Relaxed structures from a DFT study of interstitial O near the interface of amorphous Al2O3 on amorphous SiO2

They can include metastable forms and reference structures, such as a clean host or a free molecule. Learned potentials proposed many of the starting structures, and made any amorphous part.

A periodic cell (Al52O149Si35), relaxed in r2SCAN:
236
Lattice="11 0 0 0 11 0 0 0 24.3453" pbc="T T T"
Al 2.391 8.414 0.037
Al 5.362 0.996 0.146
Al 2.511 2.913 0.138
O 2.877 6.342 0.189
Si 7.127 7.413 0.235
O 1.058 1.954 0.361
Si 8.902 5.151 0.4
O 4.197 8.697 0.353
O 4.083 2.162 0.51
Al 5.999 4.812 0.576
O 2.396 10.293 0.591
Al 0.893 0.215 0.748
Al 10.525 2.807 0.833
O 7.653 4.346 1.128
O 9.446 1.536 1.16
O 6.071 6.539 1.166
Al 9.847 7.764 1.219
O 8.088 8.31 1.236
O 9.547 6.038 1.636
Al 3.849 10.002 1.614
O 1.863 7.995 1.685
O 5.143 0.192 1.751
O 2.645 3.711 1.763
Al 2.384 6.313 1.923
O 5.437 4.114 2.075
Al 4.176 2.948 2.184
O 10.923 3.542 2.389
Al 8.507 1.267 2.548
O 0.621 10.862 2.492
O 10.511 8.536 2.588
Al 7.402 9.098 2.818
O 7.498 10.837 2.777
O 1.191 5.537 2.95
Al 5.436 6.774 2.903
O 5.791 8.466 2.93
Al 1.256 9.19 2.865
Al 7.134 4.106 2.99
Al 10.322 5.145 2.98
O 7.088 2.273 3.08
Al 1.52 3.681 3.19
O 3.691 6.432 3.169
O 3.063 9.871 3.176
Al 5.935 0.863 3.289
O 4.423 1.991 3.637
O 8.762 4.376 3.683
Al 0.324 0.879 3.905
O 9.601 1.355 3.948
O 1.671 1.988 3.871
O 6.377 5.619 3.922
O 8.377 8.394 4.079
O 10.155 6.273 4.308
Al 10.189 8.001 4.317
O 2.766 4.066 4.432
O 0.973 8.543 4.5
Al 3.864 10.29 4.678
O 5.553 10.809 4.694
Al 3.03 5.755 4.762
Al 3.162 2.333 4.987
Al 9.126 5.198 5.332
Al 9.403 2.371 5.389
O 10.892 3.285 5.389
O 0.249 10.891 5.432
O 2.99 0.531 5.602
O 3.55 8.799 5.596
O 4.405 5.712 5.809
Al 6.221 5.945 5.752
Al 7.883 8.229 5.79
O 8.01 6.4 6.019
Al 1.865 8.324 5.955
O 8.405 3.665 6.07
O 1.991 6.583 6.105
O 6.104 7.737 6.139
O 7.965 10.043 6.13
O 9.836 8.351 6.166
Al 6.508 0.07 6.274
O 6.519 1.76 6.376
Al 9.694 10.428 6.411
Al 1.583 0.148 6.58
O 9.494 1.226 6.716
O 3.526 2.955 6.685
O 10.319 5.467 6.695
Al 4.723 8.526 6.854
Al 10.987 3.906 6.998
O 6.101 4.611 7.023
Al 7.104 3.171 7.114
Al 4.335 4.547 7.256
O 1.687 9.505 7.338
O 5.586 9.997 7.276
Al 9.814 6.882 7.585
O 1.253 1.448 7.701
O 1.547 4.224 7.673
Al 1.838 5.938 7.817
O 10.177 10.458 8.146
Al 2.506 2.794 8.242
Al 10.476 1.307 8.327
O 3.538 5.868 8.324
O 10.132 3.103 8.355
O 0.461 6.956 8.44
O 8.793 8.079 8.521
O 3.972 8.706 8.499
O 8.715 5.676 8.727
O 7.386 0.612 8.792
O 7.357 3.297 8.929
O 4.249 3.614 8.972
Al 2.41 9.372 9.005
Al 5.612 9.531 9.002
Al 9.091 9.637 9.215
Al 8.982 4.034 9.314
O 7.361 10.192 9.301
Al 7.75 6.971 9.409
O 6.23 7.911 9.631
O 5.047 0.02 9.745
Al 5.835 3.664 9.808
O 1.915 2.703 9.932
O 2.402 10.84 9.971
Al 3.706 5.322 10.118
O 10.763 1.035 10.187
O 1.75 5.434 10.161
Al 0.677 6.855 10.22
O 1.888 8.192 10.294
O 5.617 5.296 10.379
Al 6.629 0.754 10.512
Al 1.547 1.219 10.814
O 9.582 9.819 10.836
O 9.764 4.126 10.87
O 5.904 2.438 11.1
O 7.777 6.716 11.14
O 3.997 6.854 11.121
Al 4.013 10.803 11.145
O 8.232 1.079 11.204
Al 5.857 6.952 11.232
O 10.31 7.217 11.16
Si 9.648 0.358 11.275
Al 1.505 3.94 11.263
Si 2.913 7.959 11.619
O 3.306 4.143 11.677
O 3.669 9.295 11.899
O 5.76 10.975 11.95
O 3.054 0.954 12.083
Si 9.059 7.042 12.144
O 0.94 2.366 12.186
O 7.579 3.988 12.226
Si 9.168 4.256 12.372
Si 6.411 2.991 12.613
O 0.873 4.931 12.592
O 10.308 0.542 12.745
O 1.962 7.351 12.752
O 6.024 7.779 12.778
O 9.269 5.717 13.042
O 8.598 8.229 13.135
Si 10.804 1.984 13.318
O 5.295 3.929 13.316
Si 3.685 4.029 13.275
O 9.696 3.127 13.368
Si 6.076 0.264 13.508
O 6.786 1.737 13.56
Si 1.602 5.967 13.557
Si 3.231 1.087 13.717
Si 7.1 8.427 13.783
O 3.132 2.678 14.003
O 3.032 5.3 14.043
O 6.923 10.038 14.083
O 4.632 0.457 14.213
O 2.112 0.211 14.471
O 0.642 6.411 14.755
O 0.172 1.789 14.871
O 7.048 7.749 15.251
Si 1.051 0.656 15.612
O 0.203 10.414 16.149
Si 10.963 6.54 16.197
O 9.783 5.453 16.444
O 10.329 8.016 16.425
O 1.833 1.316 16.837
Si 6.86 7.862 16.845
O 5.389 7.308 17.228
O 1.13 6.306 17.279
O 7.075 9.439 17.299
Si 10.669 9.361 17.254
O 8.149 1.202 17.61
O 7.788 6.749 17.569
O 1.722 3.765 17.658
Si 8.831 5.539 17.763
O 3.205 8.359 17.918
O 8.187 4.033 17.97
Si 1.874 2.244 18.135
O 9.428 9.98 18.06
Si 7.951 10.602 18.078
Si 1.857 5.26 18.248
O 3.412 5.718 18.271
Si 4.213 7.139 18.288
O 0.711 9.008 18.422
Si 8.004 2.534 18.599
O 3.303 2.023 18.868
O 9.746 6.083 18.993
Si 2.197 9.015 18.99
O 0.747 1.758 19.219
O 6.518 2.299 19.239
O 2.608 10.53 19.273
O 7.275 10.776 19.554
O 1.111 5.237 19.697
O 4.717 7.289 19.84
Si 3.326 0.801 19.934
O 9.05 2.434 19.86
O 4.827 0.41 20.237
Si 6.33 0.96 20.159
Si 10.673 5.743 20.279
O 2.325 8.117 20.335
Si 0.797 1.412 20.821
O 9.727 4.708 21.075
Si 3.658 7.532 21.054
O 2.383 1.244 21.203
Si 9.573 3.14 21.238
O 10.977 0.106 21.276
O -0.001 6.837 21.386
O 0.062 2.608 21.614
O 6.629 1.341 21.669
O 3.372 6.201 21.911
O 4.29 8.643 22.044
O 9.919 8.977 22.124
O 8.547 2.856 22.45
Si 10.114 10.517 22.534
Si 0.017 7.879 22.606
O 8.688 0.242 22.728
Si 7.717 1.52 22.833
O 1.528 8.368 22.912
O 2.494 4.068 23.239
Si 3.43 5.367 23.293
Si 5.054 9.15 23.342
O 5.135 10.721 23.377
O 6.466 8.358 23.49
O 4.961 4.911 23.592
O 8.009 6.231 23.866
O 10.499 7.364 24.049
O 10.85 10.517 23.955
O 6.887 1.732 24.199
O 10.018 4.177 24.211

A periodic cell (Al52O149Si35, charge +2), relaxed in r2SCAN:
236
Lattice="11 0 0 0 11 0 0 0 24.3453" pbc="T T T"
Al 2.417 8.367 0.019
Al 5.362 0.987 0.115
Al 2.512 2.901 0.116
O 2.883 6.342 0.167
Si 7.128 7.393 0.223
O 4.216 8.687 0.348
O 1.063 1.937 0.359
Si 8.901 5.129 0.389
O 4.08 2.145 0.494
Al 6.006 4.796 0.561
O 2.396 10.269 0.571
Al 0.904 0.195 0.73
Al 10.533 2.786 0.824
O 7.659 4.325 1.128
O 9.452 1.52 1.175
O 6.074 6.524 1.166
Al 9.848 7.747 1.201
O 8.091 8.289 1.228
O 9.555 6.021 1.619
Al 3.844 9.995 1.586
O 5.144 0.18 1.727
O 1.882 7.975 1.676
O 2.652 3.702 1.752
Al 2.4 6.291 1.907
O 5.448 4.09 2.063
Al 4.181 2.93 2.159
O 10.924 3.515 2.392
O 0.629 10.839 2.479
Al 8.515 1.236 2.561
O 10.527 8.502 2.574
Al 7.419 9.065 2.809
Al 1.27 9.168 2.845
O 7.499 10.81 2.778
O 1.186 5.517 2.917
Al 5.445 6.751 2.901
Al 7.134 4.084 2.972
Al 10.334 5.132 2.955
O 5.811 8.439 2.971
O 7.102 2.25 3.106
Al 5.936 0.845 3.238
Al 1.533 3.666 3.174
O 3.697 6.406 3.17
O 3.076 9.86 3.162
O 4.429 1.984 3.626
O 8.769 4.372 3.667
Al 0.34 0.853 3.889
O 1.674 1.978 3.872
O 6.382 5.586 3.926
O 9.608 1.31 3.964
O 8.402 8.351 4.067
O 10.176 6.231 4.316
Al 10.213 7.967 4.297
O 2.753 4.058 4.443
O 0.987 8.524 4.489
Al 3.869 10.276 4.662
O 5.559 10.835 4.684
Al 3.051 5.741 4.767
Al 3.166 2.327 4.979
Al 9.136 5.133 5.323
Al 9.424 2.298 5.419
O 10.887 3.235 5.423
O 0.275 10.873 5.429
O 3.013 0.523 5.597
O 3.576 8.784 5.592
Al 6.239 5.907 5.75
O 4.422 5.7 5.825
Al 7.909 8.179 5.773
Al 1.884 8.312 5.942
O 8.363 3.576 6.033
O 8.034 6.35 6.017
O 2.002 6.572 6.11
O 7.994 10.005 6.099
O 6.134 7.7 6.162
O 9.855 8.318 6.16
Al 6.516 10.981 6.208
Al 9.739 10.367 6.394
Al 1.609 0.14 6.572
O 6.571 1.601 6.731
O 3.545 2.944 6.693
O 10.308 5.405 6.701
O 9.502 1.16 6.751
Al 4.735 8.479 6.856
Al 0.012 3.867 7.021
O 6.111 4.566 7.03
Al 7.13 3.149 7.188
Al 4.342 4.54 7.268
O 1.722 9.496 7.329
O 5.604 9.963 7.269
Al 9.805 6.83 7.572
O 1.278 1.437 7.706
O 1.564 4.215 7.69
Al 1.841 5.934 7.822
O 10.275 10.406 8.135
Al 10.517 1.278 8.319
Al 2.53 2.79 8.258
O 3.543 5.878 8.332
O 10.13 3.069 8.371
O 0.444 6.934 8.439
O 8.78 8.044 8.494
O 3.995 8.717 8.515
O 8.711 5.656 8.74
O 7.557 0.653 9.023
O 7.368 3.3 8.997
O 4.262 3.623 8.991
Al 2.424 9.38 8.997
Al 5.61 9.532 8.993
O 7.492 10.28 8.998
Al 9.201 9.56 9.167
Al 9.005 4.027 9.347
Al 7.745 6.954 9.423
O 6.274 7.986 9.654
O 5.146 0.019 9.797
Al 5.839 3.73 9.833
O 1.917 2.705 9.947
O 2.457 10.86 9.966
Al 3.699 5.36 10.133
O 10.77 0.99 10.191
O 1.749 5.447 10.17
Al 0.671 6.864 10.224
O 1.879 8.214 10.278
O 5.628 5.365 10.365
Al 6.509 0.889 10.674
Al 1.575 1.227 10.84
O 9.395 9.865 10.827
O 9.774 4.133 10.9
O 8.206 1.168 11.143
O 3.996 6.891 11.128
O 10.285 7.296 11.122
O 5.868 2.534 11.169
O 7.77 6.739 11.157
Al 4.004 10.804 11.169
Si 9.624 0.391 11.259
Al 1.508 3.948 11.277
Al 5.858 7.012 11.256
Si 2.891 7.977 11.62
O 3.313 4.177 11.691
O 3.65 9.309 11.919
O 5.72 0.036 12.035
O 3.063 0.976 12.095
Si 9.055 7.101 12.146
O 0.912 2.345 12.197
O 7.585 4.047 12.268
Si 9.185 4.309 12.403
O 0.859 4.928 12.598
O 10.184 0.587 12.749
Si 6.401 3.089 12.693
O 1.905 7.358 12.711
O 6.024 7.858 12.782
O 9.298 5.78 13.038
O 8.594 8.293 13.127
Si 10.772 2.003 13.343
Si 3.663 4.086 13.302
O 9.695 3.175 13.401
O 5.279 4.008 13.383
Si 6.055 0.325 13.6
O 6.795 1.791 13.575
Si 1.561 5.991 13.561
Si 3.21 1.133 13.74
Si 7.103 8.482 13.802
O 3.099 2.726 13.999
O 3 5.356 14.052
O 6.919 10.094 14.123
O 4.615 0.545 14.286
O 2.085 0.236 14.45
O 0.591 6.45 14.737
O 0.129 1.763 14.884
O 7.062 7.777 15.249
Si 1.036 0.646 15.623
Si 10.93 6.549 16.194
O 0.214 10.388 16.153
O 9.755 5.455 16.428
O 10.29 8.017 16.445
O 1.829 1.317 16.83
Si 6.856 7.878 16.846
O 5.376 7.333 17.2
O 1.115 6.301 17.25
O 7.075 9.45 17.305
Si 10.658 9.357 17.27
O 8.125 1.21 17.607
O 1.723 3.765 17.638
O 7.767 6.753 17.57
Si 8.805 5.535 17.749
O 3.19 8.362 17.911
O 8.154 4.035 17.953
Si 1.874 2.249 18.129
O 9.428 10.007 18.069
Si 7.946 10.612 18.087
Si 1.857 5.263 18.219
O 3.409 5.724 18.235
Si 4.206 7.145 18.267
O 0.695 8.99 18.438
Si 7.981 2.543 18.59
O 3.299 2.02 18.865
O 9.727 6.064 18.982
Si 2.187 9.013 18.992
O 0.739 1.774 19.213
O 6.5 2.302 19.244
O 2.588 10.532 19.271
O 7.274 10.785 19.566
O 1.116 5.248 19.672
O 9.034 2.456 19.849
O 4.718 7.284 19.818
Si 3.316 0.798 19.931
O 4.816 0.399 20.241
Si 6.312 0.96 20.158
Si 10.679 5.747 20.252
O 2.328 8.115 20.337
Si 0.793 1.412 20.807
Si 3.666 7.518 21.035
O 9.755 4.713 21.078
O 2.373 1.244 21.201
Si 9.565 3.147 21.227
O 10.966 0.103 21.261
O 10.994 6.856 21.351
O 0.038 2.585 21.622
O 6.608 1.362 21.67
O 3.373 6.186 21.891
O 4.287 8.619 22.045
O 9.908 8.982 22.117
O 8.526 2.878 22.436
Si 10.103 10.528 22.519
Si 0.011 7.876 22.583
O 8.683 0.262 22.712
Si 7.705 1.536 22.824
O 1.512 8.37 22.914
O 2.484 4.064 23.23
Si 3.433 5.354 23.269
Si 5.067 9.134 23.327
O 5.151 10.706 23.356
O 6.478 8.342 23.477
O 4.958 4.894 23.586
O 8.001 6.202 23.859
O 10.829 10.521 23.947
O 10.476 7.353 24.017
O 6.889 1.734 24.201
O 10.019 4.151 24.206

A periodic cell (Al52O149Si35, charge -1, net moment 1 μB), relaxed in r2SCAN:
236
Lattice="11 0 0 0 11 0 0 0 24.3453" pbc="T T T"
Al 5.332 0.878 0.149
Al 2.353 8.32 0.093
Al 2.455 2.763 0.155
O 2.824 6.192 0.212
Si 7.12 7.276 0.279
O 1.006 1.808 0.432
O 4.175 8.552 0.393
O 4.026 2.015 0.523
Si 8.883 5.009 0.465
Al 5.965 4.655 0.577
O 2.412 10.157 0.677
Al 0.902 0.061 0.832
Al 10.466 2.656 0.914
O 6.03 6.39 1.146
O 9.374 1.4 1.248
O 7.62 4.225 1.178
Al 9.824 7.623 1.291
O 8.062 8.157 1.31
O 5.132 0.048 1.742
O 9.56 5.889 1.691
O 1.78 7.844 1.715
Al 3.874 9.803 1.73
O 2.569 3.551 1.773
Al 2.315 6.163 1.936
O 5.38 3.964 2.059
Al 4.114 2.819 2.199
O 10.845 3.419 2.457
O 0.593 10.668 2.557
Al 8.448 1.166 2.651
O 10.467 8.353 2.693
Al 5.378 6.64 2.86
O 5.723 8.341 2.861
Al 7.354 8.96 2.893
O 7.474 10.708 2.87
Al 7.081 3.994 3.029
O 1.159 5.382 3.006
Al 1.222 8.983 2.998
O 7.004 2.153 3.08
Al 10.257 5.014 3.111
O 3.652 6.268 3.13
Al 1.459 3.53 3.21
Al 5.858 0.723 3.298
O 3.026 9.616 3.266
O 4.348 1.819 3.622
O 8.689 4.268 3.767
Al 0.229 0.676 3.946
O 6.29 5.498 3.872
O 9.57 1.305 4.026
O 1.508 1.859 3.97
O 8.296 8.249 4.173
O 2.781 3.832 4.385
Al 10.116 7.858 4.428
O 10.152 6.117 4.477
O 5.425 10.536 4.565
Al 2.998 5.542 4.702
O 0.883 8.429 4.657
Al 3.769 9.983 4.831
Al 3.092 2.125 4.958
Al 9.447 2.274 5.508
Al 9.081 5.052 5.495
O 0.126 10.779 5.497
O 2.931 0.388 5.571
O 10.77 3.426 5.606
O 4.387 5.34 5.733
Al 6.143 5.799 5.728
O 3.39 8.593 5.838
O 7.856 6.224 5.9
O 1.992 6.292 5.91
Al 7.754 8.009 5.912
O 6.514 1.484 6.065
Al 6.376 10.796 6.064
O 8.375 3.474 6.182
Al 1.69 8.072 6.197
O 7.841 9.838 6.2
O 5.957 7.557 6.284
O 9.761 8.289 6.25
Al 9.565 10.238 6.532
Al 1.515 0.091 6.559
O 9.418 1.072 6.798
O 3.433 2.742 6.795
O 6.157 4.363 6.928
Al 7.003 2.818 7.007
Al 4.426 4.21 7.103
O 9.967 5.508 7.083
O 5.347 9.918 7.12
Al 4.526 8.222 7.175
Al 10.793 4.002 7.271
O 1.647 9.651 7.471
O 1.098 1.381 7.685
O 1.48 4.277 7.696
Al 10.178 7.149 7.73
Al 2.024 5.995 7.769
O 0.928 7.392 7.751
O 3.729 6.687 7.941
Al 2.203 2.721 8.164
O 9.785 10.256 8.323
Al 10.37 1.086 8.373
O 10.096 2.919 8.54
O 8.62 7.765 8.547
O 6.682 2.607 8.718
O 3.951 9.049 8.818
O 4.386 4.31 8.896
Al 5.427 10.085 8.853
O 7.141 10.86 9.012
Al 2.287 9.519 9.12
Al 8.357 9.466 9.269
O 4.835 0.644 9.496
Al 6.198 4.225 9.529
O 8.009 4.683 9.459
O 10.407 6.331 9.522
Al 4.089 6.035 9.585
O 2.176 5.734 9.703
Al 8.632 6.327 9.673
O 6.484 8.83 9.726
O 1.853 2.83 9.933
Al 9.056 3.328 9.898
O 5.912 6.001 9.93
O 2.296 0.028 10.041
Al 6.46 1.406 10.08
O 10.743 0.916 10.228
O 1.872 8.295 10.431
O 8.343 1.726 10.47
Al 0.638 6.927 10.651
Al 1.46 1.361 10.947
Al 1.941 4.378 10.857
O 8.837 10.084 10.85
Al 3.987 0.165 10.979
O 6.049 3.113 11.037
O 4.194 7.188 10.997
Al 6.147 7.494 11.001
Si 9.368 0.555 11.104
O 9.928 4.006 11.236
O 8.072 7.067 11.176
O 5.847 0.449 11.626
Si 3.108 8.247 11.594
O 10.587 7.866 11.703
O 3.346 4.122 11.787
O 3.818 9.633 11.762
O 3.087 1.244 12.036
O 1.148 5.653 11.983
O 0.793 2.078 12.433
Si 9.23 7.38 12.365
Si 6.424 3.384 12.624
O 7.693 4.337 12.602
O 6.116 8.086 12.633
O 9.53 0.888 12.665
Si 9.301 4.418 12.672
O 2.401 7.706 12.948
O 9.52 5.948 13.085
Si 6.114 0.551 13.231
Si 10.538 1.926 13.419
O 6.82 2.008 13.39
Si 3.66 4.103 13.353
Si 1.734 6.306 13.415
O 8.615 8.388 13.446
O 5.274 4.164 13.454
Si 3.239 1.234 13.666
O 9.885 3.376 13.755
Si 7.051 8.708 13.759
O 6.943 10.335 13.861
O 4.69 0.614 13.996
O 2.88 5.349 14.04
O 3.152 2.776 14.147
O 2.18 0.288 14.426
O 0.62 6.547 14.549
O 10.824 1.284 14.872
O 6.711 8.033 15.191
Si 1.054 0.52 15.56
Si 0.002 6.529 16.04
O 0.593 10.134 16.213
O 9.858 5.409 16.339
O 10.322 7.952 16.421
O 1.672 1.406 16.734
Si 6.811 7.925 16.783
O 1.224 6.26 17.052
O 7.808 6.738 17.266
O 5.411 7.343 17.341
Si 10.755 9.257 17.268
O 7.141 9.454 17.299
O 8.162 1.234 17.527
Si 8.841 5.552 17.612
O 1.662 3.76 17.695
O 8.184 4.053 17.867
O 9.527 10.068 17.916
O 3.175 8.313 18.002
Si 8.026 10.638 18.009
Si 1.801 2.218 18.089
Si 1.844 5.282 18.162
O 3.413 5.682 18.235
Si 4.203 7.104 18.341
Si 8.004 2.558 18.517
O 0.643 8.824 18.544
O 3.257 1.934 18.744
O 9.664 6.133 18.898
Si 2.147 8.936 19.076
O 0.718 1.704 19.205
O 6.525 2.303 19.178
O 2.524 10.471 19.312
O 7.352 10.803 19.49
O 1.057 5.397 19.583
O 9.05 2.446 19.771
Si 3.308 0.763 19.862
O 4.679 7.176 19.903
O 4.832 0.378 20.087
Si 6.34 0.942 20.072
Si 10.602 5.807 20.192
O 2.311 8.061 20.425
Si 0.803 1.4 20.815
O 9.712 4.704 20.961
O 2.411 1.278 21.144
Si 3.623 7.412 21.119
Si 9.543 3.142 21.164
O 0.046 0.084 21.347
O 10.892 6.849 21.364
O 6.608 1.256 21.603
O 0.022 2.597 21.568
O 3.306 6.066 21.938
O 4.282 8.493 22.114
O 9.891 8.981 22.152
O 8.466 2.874 22.341
Si 10.95 7.839 22.637
Si 10.129 10.511 22.579
O 8.732 0.302 22.73
Si 7.676 1.518 22.772
O 1.476 8.266 22.971
O 2.447 3.92 23.255
Si 3.38 5.224 23.319
Si 5.05 9.017 23.401
O 5.149 10.588 23.383
O 6.472 8.24 23.54
O 4.918 4.769 23.593
O 8.012 6.096 23.916
O 10.841 10.442 24.007
O 6.807 1.708 24.119
O 10.409 7.311 24.068
O 9.968 4.008 24.255

A periodic cell (Al52O149Si35, charge -1, net moment 1 μB), relaxed in r2SCAN:
236
Lattice="11 0 0 0 11 0 0 0 24.3453" pbc="T T T"
Al 2.351 8.403 0.072
Al 5.347 0.964 0.151
Al 2.47 2.853 0.158
O 2.852 6.29 0.223
Si 7.099 7.368 0.283
O 1.01 1.903 0.377
Si 8.864 5.1 0.439
O 4.159 8.675 0.387
O 4.054 2.116 0.511
Al 5.956 4.765 0.589
O 2.353 10.27 0.622
Al 0.834 0.173 0.797
Al 10.483 2.752 0.876
O 7.607 4.302 1.148
O 9.437 1.453 1.21
O 6.024 6.487 1.179
Al 9.818 7.699 1.264
O 8.064 8.249 1.289
Al 3.81 9.982 1.644
O 5.123 0.152 1.747
O 9.521 5.974 1.677
O 1.803 7.955 1.7
O 2.588 3.612 1.792
Al 2.333 6.278 1.951
O 5.379 4.071 2.074
Al 4.137 2.893 2.199
O 10.869 3.475 2.433
O 0.579 10.808 2.541
Al 8.479 1.213 2.596
O 10.479 8.463 2.639
O 7.49 10.77 2.828
O 1.136 5.476 2.942
Al 5.389 6.697 2.93
Al 7.383 9.025 2.891
Al 1.22 9.129 2.92
O 7.037 2.223 3.006
Al 7.085 4.056 3.011
Al 10.259 5.069 3.05
O 5.781 8.376 2.958
Al 1.474 3.632 3.221
O 3.639 6.382 3.187
O 3.017 9.791 3.193
Al 5.9 0.824 3.296
O 4.384 1.939 3.649
O 8.696 4.319 3.726
O 6.312 5.533 3.93
Al 0.26 0.818 3.959
O 9.55 1.324 4.017
O 1.576 1.962 3.974
O 8.358 8.292 4.142
O 2.73 4.01 4.444
O 10.154 6.175 4.404
Al 10.17 7.908 4.36
O 0.943 8.486 4.554
O 5.488 10.64 4.565
Al 3.811 10.162 4.714
Al 2.998 5.698 4.797
Al 3.136 2.282 5.019
O 10.704 3.409 5.429
Al 9.117 5.072 5.436
Al 9.296 2.315 5.481
O 0.21 10.845 5.481
O 2.981 0.468 5.58
O 3.513 8.675 5.637
O 4.396 5.604 5.799
Al 6.191 5.834 5.789
O 6.729 1.566 5.909
Al 7.85 8.077 5.866
O 7.937 6.272 5.985
Al 1.819 8.246 6.037
O 1.965 6.495 6.098
O 7.954 9.905 6.145
Al 6.49 10.893 6.051
O 8.306 3.589 6.174
O 6.069 7.638 6.249
O 9.861 8.291 6.208
Al 9.666 10.367 6.478
Al 1.587 0.136 6.59
O 3.543 2.879 6.711
O 9.49 1.167 6.801
O 10.182 5.477 6.895
Al 4.678 8.437 6.931
Al 6.921 2.896 7.001
Al 10.991 3.937 7.056
O 6.055 4.462 7.068
O 5.442 10.028 7.114
Al 4.287 4.525 7.292
O 1.696 9.53 7.344
O 1.595 4.241 7.633
Al 10.088 7.078 7.6
O 1.244 1.436 7.699
Al 1.914 5.953 7.92
O 10.028 10.326 8.225
Al 2.531 2.806 8.309
O 3.626 6.008 8.277
O 0.731 7.268 8.285
Al 10.492 1.232 8.373
O 10.213 3.059 8.416
O 8.642 7.864 8.508
O 6.634 2.399 8.643
O 3.959 8.801 8.553
Al 5.543 9.876 8.886
O 4.141 3.758 9.003
Al 2.325 9.363 9.057
O 7.207 10.476 9.077
Al 8.719 9.595 9.199
O 7.81 4.691 9.319
O 9.98 5.895 9.393
O 4.897 0.377 9.518
Al 8.259 6.409 9.51
Al 6.099 3.877 9.584
Al 9.476 4.135 9.556
O 5.925 8.301 9.783
O 2.357 10.874 9.949
Al 6.595 1.116 10.018
O 1.825 2.738 9.961
O 1.7 5.486 10.008
Al 3.736 5.341 10.104
Al 0.501 6.857 10.136
O 10.821 0.941 10.183
O 5.594 5.45 10.313
O 1.822 8.206 10.351
O 8.305 1.443 10.524
Al 1.538 1.235 10.844
O 9.186 9.949 10.828
O 6 2.736 11.001
Al 4.052 10.942 11.013
Si 9.473 0.503 11.089
O 10.16 3.975 11.146
O 3.946 6.9 11.136
O 7.82 6.986 11.084
Al 5.815 7.063 11.188
Al 1.409 4.01 11.251
O 10.425 7.562 11.316
O 3.261 4.22 11.64
Si 2.91 8.06 11.615
O 5.831 0.167 11.673
O 3.725 9.401 11.748
O 3.075 1.05 11.999
Si 9.107 7.271 12.161
O 0.91 2.296 12.287
O 7.792 4.08 12.281
Si 6.509 3.157 12.493
Si 9.36 4.363 12.539
O 9.835 0.806 12.638
O 0.965 5.123 12.559
O 6.012 7.802 12.77
O 2.091 7.55 12.903
O 9.352 5.899 12.99
Si 6.127 0.395 13.245
Si 3.748 4.13 13.204
O 5.368 4.058 13.232
O 8.576 8.341 13.227
Si 10.688 1.992 13.344
O 6.891 1.834 13.36
Si 3.283 1.202 13.619
Si 1.713 6.106 13.565
O 9.883 3.352 13.662
Si 7.041 8.531 13.754
O 3.195 2.782 13.95
O 6.876 10.149 13.917
O 4.714 0.593 14.014
O 3.124 5.389 14.023
O 2.226 0.294 14.431
O 0.016 1.486 14.837
O 0.719 6.435 14.788
O 6.932 7.892 15.243
Si 1.112 0.576 15.562
Si 10.996 6.53 16.2
O 0.485 10.229 16.159
O 9.822 5.431 16.446
O 10.316 7.982 16.458
O 1.778 1.37 16.779
Si 6.843 7.905 16.838
O 1.139 6.311 17.313
O 5.397 7.335 17.298
Si 10.728 9.323 17.254
O 7.098 9.463 17.328
O 7.805 6.769 17.483
O 8.13 1.249 17.571
O 1.702 3.767 17.693
Si 8.834 5.558 17.734
O 9.489 10.087 17.934
O 8.161 4.065 17.955
O 3.174 8.327 17.964
Si 7.989 10.647 18.039
Si 1.848 2.23 18.112
Si 1.854 5.258 18.276
O 3.416 5.698 18.305
Si 4.206 7.127 18.33
O 0.657 8.94 18.513
Si 7.989 2.564 18.573
O 3.289 1.981 18.817
O 9.716 6.095 18.996
Si 2.161 8.975 19.037
O 0.741 1.719 19.209
O 6.511 2.314 19.233
O 2.575 10.497 19.287
O 7.34 10.812 19.534
O 1.091 5.245 19.718
O 9.049 2.447 19.822
Si 3.324 0.775 19.9
O 4.697 7.261 19.888
Si 6.337 0.955 20.126
O 4.837 0.38 20.159
Si 10.644 5.746 20.281
O 2.307 8.093 20.387
Si 0.804 1.394 20.814
O 9.705 4.699 21.068
Si 3.632 7.49 21.099
O 2.4 1.246 21.177
Si 9.562 3.128 21.214
O 0.005 0.088 21.31
O 10.962 6.823 21.408
O 0.052 2.595 21.586
O 6.599 1.308 21.651
O 3.329 6.155 21.94
O 4.269 8.59 22.094
O 9.901 8.964 22.129
O 8.522 2.835 22.412
Si 10.108 10.5 22.547
Si 10.98 7.856 22.636
O 8.685 0.239 22.707
Si 7.693 1.501 22.807
O 1.493 8.332 22.947
O 2.455 4.021 23.27
Si 3.393 5.32 23.324
Si 5.033 9.113 23.384
O 5.118 10.685 23.382
O 6.445 8.327 23.543
O 4.929 4.862 23.593
O 7.986 6.193 23.904
O 10.815 10.474 23.98
O 10.449 7.34 24.073
O 6.865 1.708 24.172
O 9.966 4.112 24.243
